According to HSE06 ΔSCF on r2SCAN+rVV10 geometries, an N atom (in C9H17HfN2; bonded to 2 C and Hf; N-C 1.41 to 1.44 Å, N-Hf 2.12 Å) of reacted HfCp(NMe2)3 (split into C9H17HfN2 (on O) and C2H6N (on Sn)) on clean rutile-SnO₂(110) slab (0.78 nm⁻² coverage) (remark: not checked against measurements; other products may be lower) has a N 1s CLS referenced to N bonded to 2 C and Hf in free CpHf(NMe2)3, average of 3 like atoms of 1.02 eV.
At the LAK ΔSCF on r2SCAN geometries level, an N atom (bonded to 5 Ta at 2.10 to 2.20 Å; 3.0 Å from the defect's centre; in the electrode's outer plane) at C on O's site (2.1 Å into the amorphous Al2O3 from the electrode's outer plane) in a stack of sandwich of non-crystalline Al₂O₃ between TaN(001) slabs (oxygen content raised by 4.8 atoms per nm²) (remark: atoms' shifts narrowly missed their lab check; one small model of the interface; the stack has a lower, rebuilt form) shows a N 1s chemical shift relative to the same atom in the absence of the defect of -0.49 eV.
According to PBEsol ΔSCF on r2SCAN+rVV10 geometries, an N atom (bonded to O and N) of intact adsorbed N2O on bare Al(111) (coverage 0.91 per nm²) (remark: not checked against measurements; at best metastable, as a reacted form is lower) has a core-level N 1s binding-energy shift (relative to N bonded to N and O in gaseous N2O, after adding the adsorbate-free surface's work function) of -9.38 eV.
According to r2SCAN ΔSCF on r2SCAN+rVV10 geometries, an N atom (in C12H31MoN4, which has no bond to the surface; bonded to C and Mo; one of 2 alike) of reacted Mo(NtBu)2(NMe2)2 (turned into C12H31MoN4 (with H from the slab, with no bond to the surface)) on H-covered Ru(0001) (θ = 1 ML, fcc sites) (0.63 nm⁻² coverage) (remark: not checked against measurements; other products may be lower; a charge-transfer final state, so the main line may lie higher) has a core-level N 1s binding-energy shift (relative to N bonded to C and Mo in gaseous Mo(NtBu)2(NMe2)2, after adding the adsorbate-free surface's work function) of 0.58 eV and a final-state (screening) part of the N 1s shift (relative to N bonded to C and Mo in gaseous Mo(NtBu)2(NMe2)2, after adding the adsorbate-free surface's work function) of -1.82 eV.
According to HSE06 ΔSCF, an N atom (bonded to 2 Si at 1.65 to 1.66 Å with an angle of 142°; 3.3 Å from the defect's centre; 2.1 Å into the amorphous Si3N4 from the interface at the N face (000-1) of GaN) at an N vacancy (charge +1; 5.3 Å into the amorphous Si3N4 from the interface at the N face (000-1) of GaN) in a stack of Si₃N₄/GaN (polar faces) (remark: atoms' shifts narrowly missed their lab check; one small model of the interface; includes a wider rearrangement of the stack; atoms move off their sites; a bond of the stack has broken; includes this model's interface dipole) has a N 1s XPS chemical shift relative to the average binding energy inside defect-free GaN of -1.57 eV.
According to r2SCAN ΔSCF on r2SCAN+rVV10 geometries, an N atom (in C6H14N; bonded to 2 C, and to 2 W of the surface) of the adsorbed product of the step SiH3(NiPr2) → SiH3* + NiPr2* on W(110) with half a monolayer of O adsorbed at three-fold hollows in a (2×1) pattern (0.88 nm⁻² coverage) (remark: not checked against measurements; the product may have lower forms) has a N 1s CLS (reference: N bonded to 2 C and Si in SiH₃(NiPr₂) gas, WF of the adsorbate-free surface added) of -0.65 eV, an initial-state part of the N 1s shift (relative to N bonded to 2 C and Si in gaseous SiH3(NiPr2), after adding the adsorbate-free surface's work function) of 2.25 eV and a final-state (screening) part of the N 1s shift (relative to N bonded to 2 C and Si in gaseous SiH3(NiPr2), after adding the adsorbate-free surface's work function) of -2.90 eV.
At the PBEsol ΔSCF on r2SCAN+rVV10 geometries level, an N atom (in C4H12NSi; bonded to 2 C and Si) of the adsorbed product of the step Ge-H* + SiH2(NEt2)2 → Ge-SiH2(NEt2)* + HNEt2 on H-terminated Ge(100)-(2×1) (one H per dimer atom) (0.78 nm⁻² coverage) (remark: not checked against measurements; the product may have lower forms) shows a N 1s core-level shift (CLS) vs. N bonded to 2 C and Si in gas-phase BDEAS of -0.74 eV.
At the HSE06 ΔSCF on r2SCAN geometries level, a Ga–N defect pair (Ga_Si–N_C) in 4H-CSi (space group P6₃mc) (4H polytype, charge 0, on the Si site with 4 C at 1.89 to 1.90 Å and the C site with 4 Si at 1.88 to 1.90 Å, atom: N with 3 Si at 1.85 Å and 1 Ga at 2.09 Å, part of the defect) (remark: such values missed their lab check) shows a N 1s core-level shift with respect to N_C in the +1 charge state of -0.95 eV.
At the PBEsol ΔSCF on r2SCAN geometries level, Ca on Al's site next to Ge on Al's site in wurtzite AlN (space group P63mc) (charge 0, atom: N with 1 Ge at 1.81 Å, 2 Al at 1.85 to 1.87 Å and 1 Ca at 2.22 Å, 1.8 Å from the defect) (remark: such values missed their lab check) shows a ΔBE(N 1s) vs. defect-free bulk of -0.08 eV.
According to HSE06 ΔSCF on r2SCAN+rVV10 geometries, an N atom (bonded to 2 C and Hf; one of 2 alike) of intact adsorbed Hf(NMe2)4 on fluorine-terminated m-HfO₂(001) with a bridging F density of 7.6 nm⁻² (0.95 nm⁻² coverage) (remark: not checked against measurements; one of several forms of this termination; the surface is metastable, as it has a lower form) has a N 1s XPS peak shift in binding energy, with N bonded to 2 C and one Hf in vapor-phase Hf(NMe2)4 set to zero of 0.33 eV.
At the r2SCAN ΔSCF on r2SCAN+rVV10 geometries level, an N atom (bonded to 2 C and Hf) of intact adsorbed Hf(NMe2)4 on bare cubic TaN(100), distorted (coverage 0.65 per nm²) (remark: not checked against measurements; the thin slab distorts; the surface is metastable, as it has a lower form; the slab is probably too thin, so it may be 0.4 eV off; the hole is probably overscreened in this small cell; a charge-transfer final state, so the main line may lie higher) shows a N 1s CLS (reference: N bonded to 2 C and Hf in gaseous Hf(NMe2)4, adsorbate-free surface WF added) of -0.49 eV and a final-state (screening) part of the N 1s shift (relative to N bonded to 2 C and Hf in gaseous Hf(NMe2)4, after adding the adsorbate-free surface's work function) of -1.51 eV.
At the PBEsol ΔSCF on r2SCAN+rVV10 geometries level, an N atom (in C16H41N4Nb; bonded to H, 2 C and Nb; donating an H bond to O; N-C 1.49 Å, N-Nb 2.38 Å) of reacted Nb(NtBu)(NEt2)3 (turned into C16H41N4Nb (with H2 from the slab, on O)) on α-cristobalite SiO₂(101) with 4.9 Q³ silanols/nm² (0.61 nm⁻² coverage) (remark: not checked against measurements; other products may be lower) shows a core-level N 1s binding-energy shift (relative to N bonded to 2 C and Nb in gaseous Nb(NtBu)(NEt2)3, a mean over 3 such atoms) of 2.71 eV.
According to PBEsol ΔSCF on HSE06 geometries, an N atom (bonded to 1 N at 1.26 Å and 2 Ga at 2.02 to 2.08 Å; 1.6 Å from the defect's centre; 5.7 Å into the GaN from the interface at the N face (000-1) of GaN) at a Ga vacancy (charge +3; 4.2 Å into the GaN from the interface at the N face (000-1) of GaN) in a stack of Al₂O₃ layer on the (0001) surface of GaN (remark: atoms' shifts narrowly missed their lab check; one small model of the interface; the glass has partly ordered; atoms move off their sites; not converged with the cell's size) has a N 1s XPS chemical shift relative to the average binding energy inside defect-free GaN of 2.29 eV and an initial-state term of the N 1s XPS chemical shift, measured from the mean peak position within the GaN layer of the defect-free model of 2.52 eV.
According to PBEsol ΔSCF on r2SCAN+rVV10 geometries, an N atom (bonded to 2 C and Zr; one of 2 alike) of intact adsorbed ZrCp(NMe2)3 on pristine GaAs (110) facet (0.74 nm⁻² coverage) (remark: not checked against measurements) has a N 1s core-level binding-energy shift relative to N bonded to 2 C and Zr in gaseous ZrCp(NMe2)3, averaged over 3 such atoms of 0.04 eV.
According to r2SCAN ΔSCF on r2SCAN+rVV10 geometries, an N atom (in C4H12HfN2; bonded to 2 C and Hf; one of 2 alike) of the adsorbed product of the step O-H* + O-Hf(NMe2)3* → (O)2Hf(NMe2)2* + HNMe2 (earlier: Hf(NMe2)4 binds at O-H and loses NMe2 as HNMe2) on amorphous Ta₂O₅ with a surface OH density of 4.7 nm⁻² (0.79 nm⁻² coverage) (remark: not checked against measurements; one small patch, and a learned potential made the glass; the surface is metastable, as it has a lower form; the product may have lower forms) has a N 1s XPS peak shift in binding energy, with N bonded to 2 C and one Hf in vapor-phase Hf(NMe2)4 set to zero of -0.36 eV, a N 1s core-level shift in the initial-state approximation, referenced to N bonded to 2 C and Hf in gas-phase Hf[N(CH3)2]4 of 0.39 eV and a final-state relaxation part of the N 1s chemical shift relative to N bonded to 2 C and one Hf in an isolated Hf(NMe2)4 molecule of -0.75 eV.
According to r2SCAN ΔSCF on HSE06 geometries, an N atom (bonded to 2 Al at 1.93 to 2.10 Å and 2 Ga at 1.93 to 1.96 Å; 3.2 Å from the defect's centre; 0.8 Å into the Al0.25Ga0.75N from the interface at the N face (000-1) of Al0.25Ga0.75N) at an N dangling bond (backed by three Al) (charge -1; 1.3 Å into the Al0.25Ga0.75N from the interface at the N face (000-1) of Al0.25Ga0.75N) in a stack of Al2O3 on Al0.25Ga0.75N(0001) (remark: atoms' shifts narrowly missed their lab check; one small model of the interface; the glass has partly ordered) has a N 1s XPS chemical shift relative to the average binding energy inside defect-free Al₀.₂₅Ga₀.₇₅N of -0.71 eV.
According to RPBE ΔSCF on r2SCAN+rVV10 geometries, an N atom (in C6H18N3Sn; bonded to 2 C and Sn; one of 2 alike) of reacted Sn(NMe2)4 (split into C6H18N3Sn (on Cu) and C2H6N (on Cu)) on Cu(100) (clean surface) (0.99 nm⁻² coverage) (remark: not checked against measurements; other products may be lower) has a vacuum-referenced N 1s binding-energy shift (using the adsorbate-free surface work function) relative to N bonded to 2 C and Sn in gaseous Sn(NMe2)4 of -1.37 eV.
At the r2SCAN ΔSCF on HSE06 geometries level, an N atom (bonded to 1 H at 1.03 Å and 3 Si at 1.86 to 1.96 Å; bonded to the added H; 1.2 Å into the amorphous SiO2 from the interface at the Si face (0001) of 4H-SiC) at interstitial H (charge +1; 1.4 Å into the amorphous SiO2 from the interface at the Si face (0001) of 4H-SiC) in a stack of nitrided SiO₂ film on the polar 4H-SiC surfaces (remark: atoms' shifts narrowly missed their lab check; one small model of the interface) shows a N 1s chemical shift relative to the same atom in the absence of the defect of 2.63 eV.
According to HSE06 ΔSCF on r2SCAN+rVV10 geometries, an N atom (bonded to 2 C and Si) of intact adsorbed SiH(NMe2)3 on bare (101) surface of anatase TiO₂ (0.86 nm⁻² coverage) (remark: not checked against measurements; at best metastable, as a reacted form is lower) has a N 1s core-level shift relative to N bonded to 2 C and Si in gas-phase SiH(NMe2)3 of 0.63 eV.
At the r2SCAN ΔSCF level, an Al–Si defect pair (Al_B–Si_B) in h-BN (at the measured lattice, charge +1, atom: N with 1 B at 1.41 Å, 1 Si at 1.63 Å and 1 Al at 1.77 Å, 1.6 Å from the defect) (remark: such values missed their lab check) shows a ΔBE(N 1s) vs. defect-free bulk of -0.36 eV, a N 1s BE shift due to initial-state effects, relative to the perfect lattice of -0.30 eV and a screening contribution to the N 1s binding-energy shift with respect to the pristine crystal of -0.06 eV.
At the PBEsol ΔSCF on HSE06 geometries level, an N atom (bonded to 1 Si at 1.71 Å and 3 Ga at 2.00 to 2.13 Å; bonded to the added Si; 1.5 Å into the GaN from the interface at the Ga face (0001) of GaN) at a Ga dangling bond (backed by three N) with Si in place of the Ga (charge +2; 1.4 Å into the GaN from the interface at the Ga face (0001) of GaN) in a stack of Al2SiO5 on GaN(0001) (remark: atoms' shifts narrowly missed their lab check; one small model of the interface) shows a N 1s XPS chemical shift relative to the average binding energy inside defect-free GaN of 1.74 eV, an initial-state term of the N 1s XPS chemical shift, measured from the mean peak position within the GaN layer of the defect-free model of 1.63 eV and a total N 1s BE shift minus its initial-state part (ref. mean line inside defect-free GaN) of 0.11 eV.
At the HSE06 ΔSCF on r2SCAN+rVV10 geometries level, an N atom (bonded to 2 C and Hf, and to Al of the surface) of intact adsorbed Hf(NEtMe)4 on amorphous Al₂O₃ with a surface OH density of 7.2 nm⁻² (0.45 nm⁻² coverage) (remark: not checked against measurements; one small patch, and a learned potential made the glass; the surface is metastable, as it has a lower form; at best metastable, as a reacted form is lower) shows a ΔBE(N 1s) relative to N bonded to 2 C and 1 Hf in Hf(NEtMe)4(g) of 0.61 eV.
At the r2SCAN ΔSCF on r2SCAN+rVV10 geometries level, an N atom (in C2H6N; bonded to 2 C, and to Ti of the surface) of reacted Ta(NMe2)5 (split into C8H24N4Ta (on Si and Ti) and C2H6N (on Ti)) on clean C54-TiSi₂(001) (0.64 nm⁻² coverage) (remark: not checked against measurements; the thin slab distorts; the surface is metastable, as it has a lower form; other products may be lower) shows a core-level N 1s binding-energy shift (relative to N bonded to 2 C and Ta in gaseous Ta(NMe2)5, a mean over 5 such atoms, after adding the adsorbate-free surface's work function) of -1.48 eV, an initial-state part of the N 1s shift (relative to N bonded to 2 C and Ta in gaseous Ta(NMe2)5, a mean over 5 such atoms, after adding the adsorbate-free surface's work function) of 0.73 eV and a final-state (screening) part of the N 1s shift (relative to N bonded to 2 C and Ta in gaseous Ta(NMe2)5, a mean over 5 such atoms, after adding the adsorbate-free surface's work function) of -2.21 eV.
At the PBEsol ΔSCF on r2SCAN+rVV10 geometries level, an N atom (in C4H12GaN2; bonded to 2 C and Ga, and to Zn of the surface) of the adsorbed product of the step O-H* + Ga(NMe2)3 → O-Ga(NMe2)2* + HNMe2 on hydroxylated wz-ZnO(0001) (5.6 μ-OH nm⁻²) (0.92 nm⁻² coverage) (remark: not checked against measurements; the slab has an unscreened polarization field; the product may have lower forms) shows a core-level N 1s binding-energy shift (relative to N bonded to 2 C and Ga in gaseous Ga(NMe2)3) of -1.82 eV.